Calculated properties

Within HSE06 on r2SCAN+rVV10 geometries, charge-compensated La-doped tetragonal Hf0.75Zr0.25O2 (P42/nmc) with La on 12.5% of cation sites and vacancies on 3.12% of O sites (stress-free, one quasi-random Hf21Zr7La4O62 cell) (remark: not checked against measurements; the tetragonal cell is distorted, and is tetragonal only on average; nearer to cubic than to tetragonal) is found to have a highest filled level relative to the polar Pca21 phase's (aligned at the anions) of -0.05 eV and a lowest empty level relative to the polar Pca21 phase's (aligned at the anions) of 0.04 eV.
Within rev-vdW-DF2, an ordered monolayer of the thiol C8H18S (R-SH → RS* + ½ H2, R = octyl) on bare Cu(110) surface (4.46 molecules per nm², 2 per cell) (remark: without the metal adatoms that real thiolates bind) is found to have a number of gauche bonds in the tails of 0 per cell, a mean number of bonds to the surface of 2 per molecule and a mean bond length from the molecule's S to the surface's Cu of 2.27 Å.
Within r2SCAN on HSE06 geometries, the complex formed by a missing In atom and O replacing P in indium phosphide (charge -1, spin 1/2, about Cs symmetry, nucleus: In with 4 P at 2.53 to 2.60 Å, 6.36 Å from the atom with the most spin, mean of 2 alike) is found to have a net spin on the atom (in its Voronoi cell) of 0.008 electrons.
the Al(CH3)2* fragmentation step giving Al(CH3)* + CH3* on an Co(0001) slab was studied in rev-vdW-DF2 (remark: this method puts whole depositions too far uphill), where its reaction energy (each species adsorbed separately) equals -0.54 eV.
Ge on Al's site next to Mg on Al's site in wurtzite AlN in P63mc (charge -1, spin 1/2, about C1 symmetry, nucleus: Al with 4 N at 1.83 to 1.91 Å, 3.21 Å from the atom with the most spin) was studied in PBEsol on HSE06 geometries (remark: this charge is never the stable one; rough, as it's sensitive to the k-mesh; the isotropic part lacks core polarization), where its isotropic ²⁷Al hyperfine coupling a equals 16.7 MHz and its axial ²⁷Al hyperfine coupling b (A∥ = a + 2b) equals 1.20 MHz.
Within PBEsol (partly with r2SCAN force constants) + T-matrix and Boltzmann transport, an interstitial Ti atom in c-boron phosphide (charge +1, 3 unpaired electrons, no free-carrier scattering, 1e20 defects/cm³, 300 K, relaxation-time approximation) (remark: the same calculation in r2SCAN missed its lab check on dopants that give free carriers; leaves out scattering by the defect's spin or reorientation) is found to have a phonon frequency (below which 50% of the heat is carried) of 3.2 THz and a phonon mean free path (below which 50% of the heat is carried) of 890 nm.
The ligand transfer F* + SiHCl(CH3)2 → H* + SiFCl(CH3)2, which hands H to a top Zr atom (originally bonded to 6 F) on β-ZrF4 (100) surface (1.54 nm² cell) was studied in transition-state theory on r2SCAN+rVV10 (remark: this method missed its lab check on barriers; a lower path may exist; the products lie above the transition state), where its log10 of the rate of crossing the barrier in s⁻¹ (from the gas at 1 Torr, per free site, 150 °C) equals -3.9, its log10 of the rate of crossing the barrier in s⁻¹ (from the gas at 1 Torr, per free site, 250 °C) equals -3.2, its log10 of the rate of crossing the barrier in s⁻¹ (from the gas at 1 Torr, per free site, 350 °C) equals -2.8, its log10 of the rate constant of crossing the barrier in s⁻¹ (from the adsorbed state, 150 °C) equals 0.9, its log10 of the rate constant of crossing the barrier in s⁻¹ (from the adsorbed state, 250 °C) equals 3.0 and its log10 of the rate constant of crossing the barrier in s⁻¹ (from the adsorbed state, 350 °C) equals 4.4.
An unsupported nanowire of diameter 0.74 nm with its axis along [111], made of Mo3Al in Pm-3n (24 atoms per repeat, as Al6Mo18) was studied in r2SCAN meta-GGA (remark: not checked against measurements; magnetic here, unlike the bulk, perhaps spuriously), where its excess energy over the bulk crystal (0 K) equals 1.563 eV/atom and its excess energy per nominal surface area (0 K) equals 3.04 J/m².
Within GGA-PBEsol, the surface step with line direction [001] on the (110) plane of iridium in Fm-3m (unreconstructed, one layer high, from the vicinal (320) surface with terraces 6.8 Å wide, for the Ir atom with 6 neighbours within 3.25 Å) is found to have an outward displacement from the bulk site (normal to the vicinal surface) of -0.18 Å, a mean change in its bond lengths from the bulk of -3.1 % and a centre of its occupied d states (relative to the Fermi level) of -2.71 eV.
Within transition-state theory with Eckart tunneling on r2SCAN-D4//ωB97X-D3(BJ) (ωB97X-V for some structures), the gas-phase protolysis WH(O)F3 + H2 → WH2(O)F2 + HF (remark: the same calculation in ωB97M-V missed its lab check on rates) is found to have a log10 of the rate constant in cm³ molecule⁻¹ s⁻¹ (100 °C, high-pressure limit) of -32.8, a log10 of the rate constant in cm³ molecule⁻¹ s⁻¹ (200 °C, high-pressure limit) of -28.5, a log10 of the rate constant in cm³ molecule⁻¹ s⁻¹ (300 °C, high-pressure limit) of -25.6 and a log10 of the rate constant in cm³ molecule⁻¹ s⁻¹ (400 °C, high-pressure limit) of -23.6.
Within r2SCAN+rVV10//rev-vdW-DF2, Rh(CH2CHCH2)(CO) adsorbed on the mixed aluminum/rhodium-terminated (110) face of RhAl already covered with 4.0 Al(CH3) species per square nanometer (1.01 nm² cell) (remark: the same calculation in rev-vdW-DF2 missed its lab check on clean surfaces) is found to have a formation energy (against Rh(s), CH4(g), H2O(g) and H2(g)) of 3.85 eV and a change in adsorption energy from the clean surface (positive if weaker) of 0.03 eV.
A C atom (in C12H29N3Ta; bonded to 2 H, N and C; one of 4 alike) of reacted Ta(NtBu)(NEt2)3 (split into C12H29N3Ta (on Si) and C4H10N (on Si)) on p(2×2) asymmetric-dimer reconstruction of clean Si(100) (coverage 0.42 per nm²) was studied in r2SCAN ΔSCF on r2SCAN+rVV10 geometries (remark: its lab check passed, but had no case like this; other products may be lower), where its core-level C 1s binding energy (from the vacuum level of the adsorbate-free surface, calibrated to one measured line) equals 291.42 eV.
The reaction Zn-O-H* + ZrCl4 → Zn-O-ZrCl3* + HCl (next cycle's ligand exchange; following O-H* + ZnMe2 → O-ZnMe* + CH4 and then O-ZnMe* + H2O → O-Zn(OH)* + CH4; the grafted Zn is bonded to one O and one OH of the surface) on low-cristobalite SiO2(101) carrying 4.9 single (Q³) SiOH groups per 100 Å² (1.63 nm² cell) was studied in transition-state theory on HSE06-D3(BJ)//r2SCAN+rVV10 (remark: r2SCAN+rVV10 missed its lab check on barriers; the products lie above the transition state), where its log10 of the rate constant of crossing the barrier in s⁻¹ (from the adsorbed state, 100 °C) equals -1.2, its log10 of the rate constant of crossing the barrier in s⁻¹ (from the adsorbed state, 200 °C) equals 1.9, its log10 of the rate constant of crossing the barrier in s⁻¹ (from the adsorbed state, 300 °C) equals 3.9 and its log10 of the rate constant of crossing the barrier in s⁻¹ (from the adsorbed state, 400 °C) equals 5.3.
a slab model of the orthorhombic Pca21 ZrO2 (001) surface (free-standing, 6 cation layers) (polar axis c, 1×2 cell, with 2 × (OH⁻ added on the positive face and H⁺ added on the negative face), doped with 1 Zn for Zr and 1 O vacancy per 53 Å² cell, dopants in the middle layers) was studied in LDA on r2SCAN+rVV10 geometries (remark: not checked against measurements; the doped film is only metastable; includes a rearrangement of a face; sensitive to the arrangement of H; its sign can depend on which middle layer the dopants took), where its change on doping in the vacuum-level step (polarization's positive face minus polarization's negative face) equals -1.45 eV.
Within PBEsol on r2SCAN geometries, Mn replacing B in zirconium diboride in P6/mmm (rich limits set by the pure elements or spontaneous vacancies, ignoring other compounds) (remark: not checked against measurements; may not be converged with the cell's size) is found to have a solution energy (Zr-rich, Mn from bulk Mn) of 3.32 eV and a solution energy (B-rich, Mn from bulk Mn) of 4.94 eV.
A Zn atom (bonded to 4 O at 1.87 to 2.21 Å) in Ga-Zn-O in the amorphous phase (Ga:Zn at. ratio 1:1) (defect-free, quenched sample 7) was studied in r2SCAN with semicore states (remark: such values missed their lab check; a learned potential made the glass), where its quadrupole coupling C_Q of ⁶⁷Zn equals 34.4 MHz.
Within HSE06 hybrid DFT, Sc replacing Al in alpha-alumina (net spin 0 μB at charge 0 and 1 μB at charge -1) (remark: such barriers missed their lab check, and real ones can be far lower) is found to have a classical capture barrier from the configuration-coordinate curves (electron capture at charge 0) of 0.10 eV.
The complex formed by an interstitial H atom and O replacing As in gallium arsenide (net spin 0 μB at charge +2 and 1 μB at charge +1) was studied in DD-r2SCAN + one-dimensional multiphonon theory with HSE06 coupling (remark: one charge is never the lowest (negative U); one vibration describes it poorly; such values missed their lab check badly, and real capture can be far faster), where its direct multiphonon capture cross-section at 300 K (hole capture at charge +1) equals 1.4e-15 cm².
A Zn atom (neighbours O at 1.90, 1.95, 2.00 and 2.03 Å; nearest metal Zn at 2.88 Å; 3.94 Å from the defect) at interstitial H (charge +1; as a hydroxyl; nearest metals Zn at 2.3 Å, Ga at 2.3 Å, Zn at 2.8 Å, Ga at 2.9 Å and Ga at 3.0 Å) in In-Ga-Zn oxide (amorphous, 1:3:2 metal atomic ratio) was studied in LAK on r2SCAN geometries (remark: such values missed their lab check; a learned potential made the glass; includes a lasting rearrangement of the glass), where its quadrupole coupling C_Q of ⁶⁷Zn equals -24.3 MHz and its field-gradient asymmetry η equals 0.17.
Within transition-state theory with Eckart tunneling on CCSD(T)//ωB97X-D3(BJ), the gas-phase reaction Hf(OH)3I + H2O → Hf(OH)4 + HI (remark: the same calculation in ωB97M-V missed its lab check on rates; its basis overbinds saddles with such heavy atoms, so the barrier is probably too low) is found to have a log10 of the rate constant in cm³ molecule⁻¹ s⁻¹ (100 °C, high-pressure limit) of -16.8, a log10 of the rate constant in cm³ molecule⁻¹ s⁻¹ (200 °C, high-pressure limit) of -16.0, a log10 of the rate constant in cm³ molecule⁻¹ s⁻¹ (300 °C, high-pressure limit) of -15.5 and a log10 of the rate constant in cm³ molecule⁻¹ s⁻¹ (400 °C, high-pressure limit) of -15.1.
Within ωB97M-V/SMD//B3LYP-D4, the aqueous cleavage of the Si-O bond of Si(OSiH3)F2-OSiH3 (a cluster model of SiO2) by F⁻ (6 further explicit waters, etchant at 1 mol/L, associative path) (remark: this method missed its lab check; in ωB97M-V/SMD it lies below a neighboring minimum, so is no barrier from that side) is found to have a Gibbs energy of the first transition state relative to the separated reactants (Si-F forms, 25 °C) of 9.3 kJ/mol.
Within collision theory for hard spheres 5 Å across, the gas-phase insertion SnCl2 + SiHCl → Sn(SiHCl2)Cl (remark: not checked against measurements; no saddle was found, and the real rate may be far lower; may be far slower at low pressure) is found to have a log10 of an upper bound on the rate constant in cm³ molecule⁻¹ s⁻¹ (100 °C, high-pressure limit) of -9.5, a log10 of an upper bound on the rate constant in cm³ molecule⁻¹ s⁻¹ (200 °C, high-pressure limit) of -9.4, a log10 of an upper bound on the rate constant in cm³ molecule⁻¹ s⁻¹ (300 °C, high-pressure limit) of -9.4 and a log10 of an upper bound on the rate constant in cm³ molecule⁻¹ s⁻¹ (400 °C, high-pressure limit) of -9.4.
Within HSE06 hybrid DFT, the complex formed by a substitutional Be impurity and a substitutional B impurity in diamond (carbon) (charge 0, spin 1/2, about Cs symmetry, nucleus: C with 4 C at 1.50 to 1.55 Å, 1.5 Å from the atom with the most spin, mean of 2 alike) (remark: probably depends on the cell's size) is found to have an isotropic ¹³C hyperfine coupling a of -7.44 MHz, an axial ¹³C hyperfine coupling b (A∥ = a + 2b) of 2.89 MHz, a net spin on the atom (in its Voronoi cell) of 0.012 electrons, a net s spin on the atom (in its PAW sphere) of -0.001 electrons and a net p spin on the atom (in its PAW sphere) of 0.007 electrons.
N on O's site with added H near the interface of amorphous SiO2 on amorphous InGaZnO4 (6.3 Å into the amorphous InGaZnO4 from interface 2) was studied in r2SCAN meta-GGA (remark: one site in one model; a metastable level in HSE06; the glass itself may hold the carrier; includes a wider rearrangement of the stack; the same calculation in HSE06 missed its lab check), where its transition level above valence band of amorphous InGaZnO4 (+1/0) equals 0.69 eV.
Anti-site disordering in Al2Ti in Cmmm (long-range order parameter 0.74, where 1 is ordered and 0 random, begun with parallel moments) was studied in LDA on PBEsol geometries (remark: relaxed without spin), where its density of states at the Fermi level equals 0.62 states/(eV atom) and its energy above the perfect crystal equals 0.109 eV/atom.
Within r2SCAN on r2SCAN+rVV10 geometries, a slab model of the orthorhombic Pca21 ZrO2 (111) surface (free-standing, 6 cation layers) (polar axis c, with 1 × (OH⁻ added on the positive face and H⁺ added on the negative face), doped with 2 La for Zr and 1 O vacancy per 46 Å² cell, dopants in the outermost cation layer at the polarization's positive face) (remark: the same calculation in r2SCAN+rVV10 missed its lab check; the doped film is only metastable with the dopants in the middle) is found to have a segregation energy from the film's middle (negative if favorable) of -1.382 eV per La.
the reaction HCOOH* → HCO* + OH* on Ru(0001) precovered with 1.3 dmbd per nm² (1.59 nm² cell, dmbd: 2,3-dimethylbutadiene) was studied in r2SCAN+rVV10//rev-vdW-DF2 (remark: the same calculation in rev-vdW-DF2 missed its lab check on clean surfaces' barriers; the clean surface's cell may differ in width), where its energy of the transition state less that on the clean surface, both relative to the gas equals -0.06 eV.
Within B3LYP-D4/C-PCM with no outer waters, [AsO2(HPO4)(OH)]²⁻ dissolved in water (tetrahedral, singlet, ligand bound by 1 phosphoryl O, protonated at phosphoryl O; ligand, in any protonation state: phosphate) is found to have a highest harmonic wavenumber of 3347 cm-1.
A surface Hf atom (bonded to 5 O and F, and to Cl of the adsorbate; 3.4 Å below the adsorbate-free surface's top heavy atom) beside intact adsorbed ZrCl4 on amorphous HfO2 surface with F at an areal density of 6.7 atoms/nm² (coverage 0.84 per nm²) was studied in HSE06 ΔSCF on r2SCAN+rVV10 geometries (remark: its lab check passed, but had no case like this; one small patch, and a learned potential made the glass; the surface is metastable, as it has a lower form; a bond of the surface opens; less sure for a transition metal in a compound), where its core-level Hf 4f7/2 binding-energy shift (relative to the substrate's own line) equals 0.61 eV.
Within ωB97M-V//ωB97X-D3(BJ), the gas-phase abstraction Ru(dmbd)(CO)3 + F → Ru(CH3C(CH2)C(CH2)CH2)(CO)3 + HF (dmbd: 2,3-dimethylbutadiene) (remark: this method missed its lab check on transition metals' reaction enthalpies) is found to have a reaction enthalpy at 298 K of -170.0 kJ/mol, a Gibbs energy of reaction at 100 °C and 1 bar of -178.3 kJ/mol, a Gibbs energy of reaction at 200 °C and 1 bar of -180.8 kJ/mol, a Gibbs energy of reaction at 300 °C and 1 bar of -183.4 kJ/mol and a Gibbs energy of reaction at 400 °C and 1 bar of -186.0 kJ/mol.
Within G0W0@ωB97X-D3(BJ)//ωB97X-D3(BJ), gaseous GaMe(NEt2) (name: (diethylamido)(methyl)gallium) (remark: not checked against measurements) is found to have a binding energy of occupied level 1 (counted from the highest, with levels of like energy grouped) of 7.2 eV, a binding energy of occupied level 2 (counted from the highest, with levels of like energy grouped) of 8.1 eV, a binding energy of occupied level 3 (counted from the highest, with levels of like energy grouped) of 10.2 eV, a binding energy of occupied level 4 (counted from the highest, with levels of like energy grouped) of 10.7 eV, a binding energy of occupied level 5 (counted from the highest, with levels of like energy grouped) of 12.0 eV and a binding energy of occupied level 6 (counted from the highest, with levels of like energy grouped) of 12.4 eV.
A surface Ge atom (bonded to 3 Ge, and to Mg of the adsorbate; 0.2 Å below the adsorbate-free surface's top heavy atom; one of 2 alike) beside the adsorbed product of the step MgCp2 → Mg(C5H5)* + C5H5* on p(2×2) asymmetric-dimer reconstruction of clean Ge(100) (coverage 0.78 per nm²) was studied in PBEsol ΔSCF on r2SCAN+rVV10 geometries (remark: its lab check passed, but had no case like this; a 3p hole stands in for the 3d one; the product may have lower forms), where its core-level Ge 3d5/2 binding energy (from the vacuum level of the adsorbate-free surface, calibrated to one measured line) equals 33.32 eV and its core-level Ge 3d5/2 binding-energy shift (relative to the substrate's own line) equals -0.51 eV.